W_In with added H near the a-HfO2/a-In3GaZn2O8 interface (6.6 Å deep in a-In3GaZn2O8, measured from interface 1) was studied in HISS (remark: one site in one model; shallow levels aren't counted), where its preferred charge state for a Fermi level at the valence band top of amorphous In3GaZn2O8 equals 4 e and its equilibrium charge state at E_F = E_C in a-In3GaZn2O8 equals 3 e.